{"formula": "AgMo₃O₁₆P₃", "sg": "P1̄, #2", "xc": "r²SCAN+U", "mean Bader charge on silver atoms [e]": 0.80, "mean Bader charge on molybdenum atoms [e]": 2.75, "mean Bader charge on phosphorus atoms [e]": 3.90, "mean Bader charge on oxygen atoms [e]": -1.30}
{"formula": "ZrOsP", "sg": "P-62m", "xc": "r2SCAN meta-GGA", "mean Bader charge on zirconium atoms [e]": 1.68, "mean Bader charge on osmium atoms [e]": -0.66, "mean Bader charge on phosphorus atoms [e]": -1.02}
{"formula": "Mn₃K₄F₁₂", "sg": "I4₁/amd, #141", "xc": "r²SCAN+U", "mean Bader charge on potassium atoms [e]": 0.91, "mean Bader charge on manganese atoms [e]": 1.90, "mean Bader charge on fluorine atoms [e]": -0.78}
{"formula": "ZnRh₂Ba", "sg": "R3m, #160", "xc": "r2SCAN meta-GGA", "mean Bader charge on barium atoms [e]": 1.26, "mean Bader charge on rhodium atoms [e]": -0.67, "mean Bader charge on zinc atoms [e]": 0.07}
{"formula": "Sr3Ce3NpN8", "sg": "R-3m", "xc": "r2SCAN meta-GGA", "mean Bader charge on strontium atoms [e]": 1.47, "mean Bader charge on cerium atoms [e]": 2.02, "mean Bader charge on neptunium atoms [e]": 2.26, "mean Bader charge on nitrogen atoms [e]": -1.59}
{"formula": "C₆H₅AgN₂O₂S", "sg": "P2₁2₁2₁, #19", "xc": "r²SCAN+rVV10", "mean Bader charge on silver atoms [e]": 0.67, "mean Bader charge on carbon atoms [e]": 0.62, "mean Bader charge on oxygen atoms [e]": -1.25, "mean Bader charge on nitrogen atoms [e]": -1.28, "mean Bader charge on hydrogen atoms [e]": 0.10, "mean Bader charge on sulfur atoms [e]": 0.17}
{"formula": "Ta₅BaO₈", "sg": "P4/m, #83", "xc": "r2SCAN meta-GGA", "mean Bader charge on barium atoms [e]": 1.63, "mean Bader charge on tantalum atoms [e]": 1.80, "mean Bader charge on oxygen atoms [e]": -1.33}
{"formula": "SnGeVO6", "sg": "P42nm", "xc": "r²SCAN+U", "mean Bader charge on tin atoms [e]": 2.62, "mean Bader charge on germanium atoms [e]": 2.57, "mean Bader charge on vanadium atoms [e]": 2.26, "mean Bader charge on oxygen atoms [e]": -1.24}
{"formula": "SnFr₂As₂S₆", "sg": "P3̄m1, #164", "xc": "r²SCAN+rVV10", "mean Bader charge on francium atoms [e]": 0.83, "mean Bader charge on tin atoms [e]": 1.67, "mean Bader charge on arsenic atoms [e]": 0.83, "mean Bader charge on sulfur atoms [e]": -0.83}
{"formula": "CuMg₃Ca₄", "sg": "P4/mmm, #123", "xc": "r2SCAN meta-GGA", "mean Bader charge on calcium atoms [e]": 1.21, "mean Bader charge on magnesium atoms [e]": -1.08, "mean Bader charge on copper atoms [e]": -1.60}
{"formula": "SnPd₉Sc₂", "sg": "P4/mmm, #123", "xc": "r2SCAN meta-GGA", "mean Bader charge on scandium atoms [e]": 1.67, "mean Bader charge on palladium atoms [e]": -0.47, "mean Bader charge on tin atoms [e]": 0.88}
{"formula": "TiZr₁₄Hf", "sg": "Amm2, #38", "xc": "r2SCAN meta-GGA", "mean Bader charge on hafnium atoms [e]": -0.10, "mean Bader charge on zirconium atoms [e]": 0.03, "mean Bader charge on titanium atoms [e]": -0.39}
{"formula": "InPdBa₆", "sg": "C2/m, #12", "xc": "r²SCAN+rVV10", "mean Bader charge on barium atoms [e]": 0.63, "mean Bader charge on palladium atoms [e]": -1.77, "mean Bader charge on indium atoms [e]": -2.04}
{"formula": "Sc6PdC4", "sg": "Cmcm", "xc": "r2SCAN meta-GGA", "mean Bader charge on scandium atoms [e]": 1.69, "mean Bader charge on palladium atoms [e]": -1.59, "mean Bader charge on carbon atoms [e]": -2.14}
{"formula": "Nb₂Hf", "sg": "I4/mmm, #139", "xc": "r2SCAN meta-GGA", "mean Bader charge on hafnium atoms [e]": 0.71, "mean Bader charge on niobium atoms [e]": -0.36}
{"formula": "PuAc₂K₃S₆", "sg": "C2/m, #12", "xc": "r²SCAN+rVV10", "mean Bader charge on potassium atoms [e]": 0.81, "mean Bader charge on actinium atoms [e]": 2.05, "mean Bader charge on plutonium atoms [e]": 1.85, "mean Bader charge on sulfur atoms [e]": -1.40}